According to LDA, an indium dopant on a silicon site (In_Si) (5-fold site) in Ca2Zn4GeSi3 (space group C222, orthorhombic) (site fraction 1/9) (remark: doubtful: it includes the strain energy of another functional's geometry) has a substitution energy E_sub of 0.59 eV.
According to WC, an antimony dopant on a tantalum site (Sb_Ta) in TaO (space group Pm-3m, cubic) (site fraction 1/12) (remark: doubtful: it includes the strain energy of another functional's geometry) has a substitution energy E_sub of 4.20 eV.
At the HSE06 level, La substituting for Ca in Ca2Pt3CuGa4 (space group P-4m2) (1 in 8) shows a substitution energy E_sub of -0.78 eV.
At the MACE-MPA-0 (machine-learned potential) level, a tungsten dopant on a vanadium site (W_V) in Heusler VNi2Ga (site fraction 1/8) shows a substitution energy E_sub of 1.04 eV.
At the r2SCAN+SOC level, a boron dopant on a carbon site (B_C) (site 3 of 3) in Ta3Mo5C4N4 (space group Cm, monoclinic) (site fraction 1/8) (remark: doubtful: it includes the strain energy of another functional's geometry) shows a substitution energy E_sub of 0.53 eV.
At the rMS-RPBEl level, a lanthanum dopant on a tungsten site (La_W) in WAlO4 (space group Cmmm, orthorhombic) (site fraction 1/4) (remark: doubtful: it includes the strain energy of another functional's geometry) shows a substitution energy E_sub of -3.08 eV.
At the r²SCAN level, a rhenium dopant on an yttrium site (Re_Y) in Y2BiO2 (space group I4/mmm, tetragonal) (site fraction 1/10) shows a substitution energy E_sub of 8.83 eV.
At the optB88-vdW level, a copper dopant on a manganese site (Cu_Mn) in MnWO4 (space group P-1, triclinic) (site fraction 1/6) (remark: doubtful: it includes the strain energy of another functional's geometry) shows a substitution energy E_sub of 2.09 eV.
According to LDA, a bismuth dopant on an antimony site (Bi_Sb) (site 1 of 2) in Zn2Sn2AsSb3 (space group C2, monoclinic) (site fraction 1/12) (remark: doubtful: it includes the strain energy of another functional's geometry) has a substitution energy E_sub of 0.26 eV.
According to HSE06, Ta substituting for Zr (next to 1 B and 5 N) in Zr5BN4 (space group I4/m) (1 in 15) has a substitution energy E_sub of 1.49 eV.
According to PBEsol, a gallium dopant on an indium site (Ga_In) (site 4 of 4) in In2BAs3 (space group P3m1, trigonal) (site fraction 1/16) has a substitution energy E_sub of -0.52 eV.
At the PBEsol level, a silicon dopant on a germanium site (Si_Ge) (4-fold site) in La2Rh4ZnGe3 (space group C222, orthorhombic) (site fraction 1/9) shows a substitution energy E_sub of -0.31 eV.
According to PBEsol, Ag substituting for Ga in Ga2Se2Te (space group I41md) (1 in 12) has a substitution energy E_sub of 2.31 eV.
According to PBEsol, a gallium dopant on a tin site (Ga_Sn) in BaIn2Ir4Sn4 (space group I-42m, tetragonal) (site fraction 1/12) has a substitution energy E_sub of 0.35 eV.
At the HSE06 level, N substituting for C (next to 6 Ti) in Ti2Mo2C3 (space group R-3m) (1 in 12) (remark: doubtful: it includes the strain energy of another functional's geometry) shows a substitution energy E_sub of -2.21 eV.
According to PBEsol, Hf substituting for Mo in A15 Mo3Ge (space group Pm-3n) (1 in 24) has a substitution energy E_sub of -0.45 eV.
At the r2SCAN+rVV10 level, Ca substituting for Hf in HfO2 (space group Pca21) (1 in 8) shows a substitution energy E_sub of 6.79 eV.
According to r2SCAN+SOC, a scandium dopant on a hafnium site (Sc_Hf) in HfNiAuAl (space group P-3m1, trigonal) (site fraction 1/8) has a substitution energy E_sub of -0.46 eV.
At the r²SCAN level, a mercury dopant on an indium site (Hg_In) in Ba2InReO6 (space group Fm-3m, cubic) (site fraction 1/4) (remark: doubtful: it includes the strain energy of another functional's geometry) shows a substitution energy E_sub of 3.41 eV.
At the rVV10 level, I substituting for S (site 1 of 3) in MoSTe (space group P3m1) (1 in 12) shows a substitution energy E_sub of 1.38 eV.
At the r²SCAN level, a lithium dopant on a nickel site (Li_Ni) (next to 12 Ni) in Ni3Fe (space group P4/mmm, tetragonal) (site fraction 1/24) shows a substitution energy E_sub of 0.11 eV.
According to r²SCAN, a magnesium dopant on a palladium site (Mg_Pd) (site 1 of 2) in D022 TaPd3 (site fraction 1/27) has a substitution energy E_sub of 0.65 eV.
According to PET-MAD-S 1.6 (machine-learned potential), an aluminum dopant on a silicon site (Al_Si) (next to 1 Fe, 7 Hf and 1 Si) in Hf2FeSi2 (space group C2/m, monoclinic) (site fraction 1/12) has a substitution energy E_sub of 1.17 eV.
According to HSE06, an arsenic dopant on a tantalum site (As_Ta) in ferroelectric LiTaO3 (space group R3c, rhombohedral) (site fraction 1/8) (remark: doubtful: it includes the strain energy of another functional's geometry) has a substitution energy E_sub of 6.87 eV.